Simulation summary

Within r2SCAN + T-matrix and Boltzmann transport, a W_In center in indium phosphide (InP) (charge state +1, 2 unpaired electrons, free-carrier scattering neglected) (remark: this method missed its lab check on dopants that give free carriers; the defect's scattering is probably a little low; leaves out scattering by the defect's spin or reorientation) is found to have a κph (T = 300 K, n_def = 1 × 10¹⁷ cm⁻³) of 64.1 W m-1 K-1, a κL at 300 K with 1 × 10¹⁸ defects/cm³ of 63.4 W m-1 K-1, a κph (T = 300 K, n_def = 1 × 10¹⁹ cm⁻³) of 57.5 W m-1 K-1, a κph (T = 300 K, N_def = 1 × 10²⁰ cm⁻³) of 35.0 W m-1 K-1 and a lattice thermal conductivity (LTC) with 1 × 10^21 defects/cm^3 at T = 300 K of 14.6 W m-1 K-1.
Within HSE06 (partly with r2SCAN force constants) + T-matrix and Boltzmann transport, Te on C's site in 4H-SiC (P63mc) (4H polytype, quasi-cubic (k) C site, neutral, 1e20 defects/cm³) (remark: the same calculation in r2SCAN missed its lab check; from a small supercell, whose images affect the defect strongly) is found to have a phonon thermal conductivity normal to the c-axis at 300 K of 145 W m-1 K-1 and a phonon thermal conductivity parallel to the c-axis at T = 300 K of 131 W m-1 K-1.